Calculations on the (001) surface plane of Zr5S2 [C2/c] (slab thickness = 15.9 Å) with HSE06 yield a WF of 3.50 eV.
With PBEsol, we obtain for a (110)-oriented film of YPd2Sn (with a thickness of about 7 Å) a WF of 3.66 eV.
Calculations on the (010) surface plane of TiNb3Ga2 [Cmmm] (slab thickness = 13.0 Å) with HSE06 yield a WF of 4.34 eV.
Calculations on a (001) film of HfAg (about 13 Å thick) with LDA yield a WF of 4.34 eV.
With r2SCAN-L, we obtain for the (100) surface plane of Ti2Al5 [C2/m] (slab thickness = 5.7 Å) a WF of 3.39 eV.
With HSE06, we obtain for the (100) surface of Sn2SbSe4 [Fdd2] (10.4 Å film) (remark: doubtful: the k-mesh, or the interpolation on it, may be too coarse) a WF of 5.30 eV.
With r2SCAN+SOC, we obtain for the (100) surface of Zr2Si [I4/mmm] (9.7 Å film) a WF of 3.58 eV.
With HSE06, we obtain for the (100) surface plane of Au2Zn2In [I4/mmm] (slab thickness = 9.2 Å) a WF of 4.16 eV.
Calculations on the (001) surface plane of CrAl2 [I4_1/amd] (slab thickness = 11.5 Å) with PBEsol yield a WF of 4.58 eV.
Calculations on a (101)-oriented film of Rh5Zn (slab thickness ca. 10 Å, Miller indices {331} in the underlying cubic lattice, Ir substitution at the outermost Rh positions) with HSE12s yield a WF of 4.94 eV.
With HSE06, we obtain for the (110) surface plane of InSn2Sb [I-42d] (slab thickness = 9.3 Å) (remark: doubtful: the k-mesh, or the interpolation on it, may be too coarse) a WF of 4.07 eV.
Calculations on the (11-20) surface plane of Pt2NiCuAl6 [P3m1] (slab thickness = 4.1 Å) with HSE06 yield a WF of 4.67 eV.
With r²SCAN, we obtain for a (110) film of HfTi2Se (about 10 Å thick (on the ordered crystal's own axes)) a WF of 3.31 eV.
With PBEsol, we obtain for the (110) surface plane of VCo3Ga2 [P4/mmm] (slab thickness = 3.8 Å) a WF of 4.63 eV.
Calculations on the (001) surface plane of InSnSe3 [P-1] (slab thickness = 21.6 Å) with optPBE-vdW yield a WF of 5.33 eV.
With r²SCAN, we obtain for the (10-10) surface plane of Mg4Pt2PdAu [R-3m] (slab thickness = 3.9 Å) a WF of 3.85 eV.
With BEEF-vdW, we obtain for a (110) film of Sc3Ru2Co (about 9 Å thick ({110} on the underlying cubic axes), with Ni for the outermost Co) a WF of 4.12 eV.
With HSE12s, we obtain for the (010) surface of ZrPd2Si2 [Cmc21] (16.8 Å film) a WF of 4.29 eV.
Calculations on the (110) surface of B2 ScIr [Pm-3m] (13.5 Å film) with PBEsol yield a WF of 4.27 eV.
Calculations on the (100) surface plane of BaZn2AsSb [P4/nmm] (slab thickness = 4.8 Å) with HSE06 yield a WF of 3.95 eV.
Calculations on the (010) surface plane of LaZn2GaGe [Imm2] (slab thickness = 6.4 Å) with PBEsol yield a WF of 4.05 eV.
Calculations on the (100) surface plane of VW [P4/nmm] (slab thickness = 9.2 Å) with r2SCAN+SOC yield a WF of 4.05 eV.
Calculations on a (10-10)-oriented film of Ca2MgRh3 (thickness t ≈ 10 Å (ordered-cell indices), La substitution at the outermost Ca sites) with rev-vdW-DF2 yield a WF of 3.07 eV.
Calculations on the (11-20) surface plane of Ti2Ni3Si4 [P-3m1] (slab thickness = 3.8 Å) with HSE12s yield a WF of 4.37 eV.
With OFR2, we obtain for the (010) surface plane of Sr2ZnGeN [P2_1/m] (slab thickness = 9.4 Å) a WF of 3.16 eV.
Calculations on the (11-20) surface plane of Ru2CoNi3 [P3m1] (slab thickness = 7.8 Å) with r²SCAN (remark: doubtful) yield a WF of 4.29 eV.
Calculations on the (11-20) surface plane of MnFe [P-6m2] (slab thickness = 6.1 Å) with N12 (remark: doubtful) yield a WF of 3.72 eV.
With optB88-vdW, we obtain for the (110) surface plane of WGeAs [C2/m] (slab thickness = 12.1 Å) a WF of 4.99 eV.
With HISS, we obtain for a (001)-oriented film of Ta3Mo (slab thickness ca. 11 Å, Miller indices {332} in the underlying cubic lattice, W substitution at the outermost Ta positions) a WF of 4.39 eV.
With PBEsol, we obtain for the (110) surface plane of La4PdAg3 [P4/mmm] (slab thickness = 10.6 Å) a WF of 2.83 eV.
Calculations on the (11-20) surface plane of LaAlSi2 [P-3m1] (slab thickness = 10.4 Å) with HISS+SOC yield a WF of 3.58 eV.
With HISS, we obtain for a nanosheet of NbWS3Se (remark: doubtful) a WF of 6.23 eV.